Calculated properties

- CsOH (Cmc2_1): r2SCAN meta-GGA shear elastic modulus 11 GPa, modulus of elasticity 28 GPa
- ThRu2Si2 (I4/mmm): r2SCAN+rVV10 shear elastic modulus 99 GPa, modulus of elasticity 250 GPa
- PdAs2 (Pa-3): r2SCAN meta-GGA shear elastic modulus 64 GPa, modulus of elasticity 163 GPa
- NiAgCd2 (Fm-3m): r2SCAN meta-GGA shear elastic modulus 21 GPa, modulus of elasticity 60 GPa
- Ce16Cu2Zr3O40 (I4/m): r2SCAN meta-GGA shear elastic modulus 77 GPa, modulus of elasticity 203 GPa
- ordered Cs2In1.5Al0.5SiP4 (I222): r2SCAN+rVV10 shear elastic modulus 18 GPa, modulus of elasticity 44 GPa
- MgO2 (Pa-3): r2SCAN+rVV10 shear elastic modulus 95 GPa, modulus of elasticity 234 GPa
- ScHf6N9 (C2/m): r2SCAN meta-GGA shear elastic modulus 130 GPa, modulus of elasticity 331 GPa
- CoGa3 (P4_2/mnm): r2SCAN+rVV10 shear elastic modulus 73 GPa, modulus of elasticity 182 GPa
- SrCe2O4 (Cmcm): r2SCAN meta-GGA shear elastic modulus 40 GPa, modulus of elasticity 105 GPa
- TlTa2S4 (Pmc2_1): r2SCAN meta-GGA shear elastic modulus 30 GPa, modulus of elasticity 76 GPa
- Mg7Be15In2Te24 (P1): r2SCAN meta-GGA shear elastic modulus 24 GPa, modulus of elasticity 61 GPa
- Ag2HgGeSe2S2 (C2): r2SCAN+rVV10 shear elastic modulus 13 GPa, modulus of elasticity 35 GPa
- NdPt4In (F-43m): r2SCAN meta-GGA shear elastic modulus 53 GPa, modulus of elasticity 145 GPa
- Sr2PdBON (P4/nmm): r2SCAN+rVV10 shear elastic modulus 60 GPa, modulus of elasticity 152 GPa
- Sr2MgO2Te (P4/mmm): r2SCAN+rVV10 shear elastic modulus 51 GPa, modulus of elasticity 123 GPa
- LiMg12Ni4TcO18 (P4/nmm): r2SCAN+U shear elastic modulus 119 GPa, modulus of elasticity 290 GPa
- Li2BaS2 (I4/mmm): r2SCAN meta-GGA shear elastic modulus 29 GPa, modulus of elasticity 73 GPa
- Ba2Sc2O5 (P4/mmm): GGA-PBEsol shear elastic modulus 48 GPa, modulus of elasticity 127 GPa
- NaAuIn4 (Cmcm): r2SCAN meta-GGA shear elastic modulus 20 GPa, modulus of elasticity 52 GPa
- GaAl4As5 (I-4): r2SCAN+rVV10 shear elastic modulus 45 GPa, modulus of elasticity 113 GPa
- Sr5Pt4Sb4Cl2 (R-3m): r2SCAN+rVV10 shear elastic modulus 23 GPa, modulus of elasticity 60 GPa
- CsSc3RuRhSn (I4/mmm): r2SCAN meta-GGA shear elastic modulus 23 GPa, modulus of elasticity 57 GPa
- β-GaAlO3: r2SCAN meta-GGA shear elastic modulus 96 GPa, modulus of elasticity 246 GPa